DFT results

BaZrO3 perovskite (1 Sc replacing Zr, 1 H interstitial, 8-f.u. cell), most stable configuration found, stress-free, Pm symmetry by r2SCAN+rVV10 (remark: not checked against measurements) → Zr effective coordination number 6, maximum displacement d_max of Zr from its ideal site 0.10 angstrom, average bond length at the Sc sites 2.101 angstrom, shortest Sc bond length 2.009 angstrom, Sc effective coordination number 5.8, maximum displacement d_max of Sc from its ideal site 0.14 angstrom
N-substituted o-ZrO2 (Pca2₁, polar) with N on 3.12% of anion sites and compensating vacancies on 1.56% of O sites, Zr32O61N2 supercell in its lowest-energy orientation, clamped to the +2% biaxially strained (111) plane of the polar phase by r2SCAN+rVV10 → effective coordination number of zirconium 6.5, d_mean(Zr), bond length 2.155 angstrom, effective coordination number of oxygen 3.3, d_mean(O), bond length 2.155 angstrom, effective coordination number of nitrogen 3.7, d_mean(N), bond length 2.151 angstrom
perovskite BaZrO3 with 2 Er substituting for Zr and 1 O vacancy per 8 formula units, lowest-energy atomic arrangement found, Pmm2 after optimization at zero stress by r2SCAN+rVV10 (remark: not checked against measurements) → Zr effective coordination number 6, maximum displacement d_max of Zr from its ideal site 0.04 angstrom, average bond length at the Er sites 2.140 angstrom, shortest Er bond length 2.033 angstrom, Er effective coordination number 4.9, maximum displacement d_max of Er from its ideal site 0.09 angstrom
perovskite (SrZrO3)_8 cell with In occupying 1 and Ta occupying 1 of the Zr positions, lowest-energy configuration found, relaxed to zero stress, space group P-1 by r2SCAN+rVV10 (remark: not checked against measurements) → Zr effective coordination number 6, maximum displacement d_max of Zr from its ideal site 0.00 angstrom, average bond length at the Ta sites 1.996 angstrom, shortest Ta bond length 1.964 angstrom, Ta effective coordination number 6, maximum displacement d_max of Ta from its ideal site 0.00 angstrom